Calculated properties

The reaction O-SiH(NMe2)2* + OH → O-SiH(NMe2)(OH)* + NMe2 (ligand's substitution by a radical; following O-H* + SiH(NMe2)3 → O-SiH(NMe2)2* + HNMe2; the grafted Si is bonded to one O of the surface) on α-cristobalite SiO2(101) with 4.9 single silanols per nm² (1.63 nm² cell) was studied in rev-vdW-DF2//r2SCAN+rVV10 (remark: not checked against measurements; an electron probably moves, or a bond changes, on adsorption; the surface has already gained unpaired spins), where its energy change on reactant adsorption (adsorbed minus separated) equals -2.01 eV.
Within ωB97M-V//r2SCAN+rVV10, the reaction AsH3(g) + H* → AsH2* + H2(g) (exchange with a surface group; the two bonds swap partners) at a surface Ge atom on Ge(001)-2x1:H (in-plane supercell area 2.56 nm²) (remark: not checked against measurements) is found to have an energy of adsorption before reaction, with negative values for bound states of -0.27 eV, an energy of reaction between isolated reactants and isolated products of -0.45 eV, a ΔE_rxn from the separated reactants to the adsorbed products, prior to desorption of -0.49 eV and an E_des (product) of 0.04 eV.
The reaction GeCl2(g) + H* → GeHCl2* (insertion in a surface bond) at a surface Sn atom next to Ge on Ge(001)-2x1:H (in-plane supercell area 2.56 nm²) was studied in ωB97M-V//r2SCAN+rVV10 with a CCSD(T) cluster correction (remark: not checked against measurements), where its energy of adsorption before reaction, with negative values for bound states equals -0.74 eV and its reaction energy ΔE, separated reactants → product equals -1.29 eV.
Within r2SCAN+rVV10, the ligand transfer O* + Htfac → O-H* + tfac* (tfac = trifluoroacetylacetonate), which hands tfac to a top Ga atom (originally bonded to 3 O) on β-Ga2O3 (010), clean surface (1.37 nm² slab cell) (remark: not checked against measurements; the surface is metastable, as it has a lower form) is found to have an energy of adsorption before the reaction step (negative if bound) of -1.80 eV, a ΔE_rxn (separated reactants → product) of -3.16 eV and a reaction energy from the separated reactants to the product, in the surface's lowest form found of -3.62 eV.
Within HSE06-D3(BJ)//r2SCAN+rVV10 with a ωB97M-V cluster correction, the etch step (*N)2(*NH)Si(OCH3) + H2O(g) → (*N)2(*NH)Si(OH) + CH3OH(g) (H2O replacing OCH3) on (0001) surface of β-Si3N4 terminated by NH2 (6.0 nm⁻²) and NH (6.0 nm⁻²) (A_cell = 1.50 nm²) (remark: not checked against measurements) is found to have an energy change on adsorption of the intact reactant (negative if bound) of -0.48 eV, an E(separated products) − E(separated reactants) of -0.21 eV, a ΔE (separated reactants → adsorbed products) of -0.77 eV and an energy required to desorb the volatile reaction product of 0.56 eV.
The reaction C2H2(g) → C2H2* (addition to dangling bonds; one C atom bonds to the bare site) at a bare C atom on otherwise H-terminated diamond(110) (adsorbate on an adjacent C: H, cell area: 1.07 nm²) was studied in rev-vdW-DF2//r2SCAN+rVV10 (remark: not checked against measurements), where its energy change on reactant adsorption (adsorbed minus separated) equals -0.24 eV and its product energy relative to the isolated reactants equals -0.42 eV.
Within RPBE//r2SCAN+rVV10, the reaction CoCp(CO)2 → Co(C5H5)(CO)* + CO (neutral ligand's displacement) on OH-terminated α-Al2O3(0001) with a bridging-OH coverage of 15.3 per nm² (in-plane supercell area 1.37 nm²) (remark: not checked against measurements) is found to have an energy of adsorption before reaction, with negative values for bound states of 0.24 eV, an energy of reaction between isolated reactants and isolated products of 2.09 eV, a ΔE_rxn from the separated reactants to the adsorbed products, prior to desorption of 2.19 eV and an E_des (product) of -0.11 eV.
Within HSE06-D3(BJ)//r2SCAN+rVV10 with a CCSD(T) cluster correction, the etch step (*Si)SiF3 + Br(g) → *Si• + SiBrF3(g) (Br• breaking the last Si-Si back bond; once the site has reacted with 2 F2) on Si(111) with one F bonded to every outermost Si atom (1.15 nm² slab cell) (remark: not checked against measurements; an adsorbed atom starts beneath the surface; without the halogen atom's spin-orbit coupling) is found to have an energy of adsorption before the reaction step (negative if bound) of -0.10 eV and an E_rxn, isolated reactants to isolated products of -2.17 eV.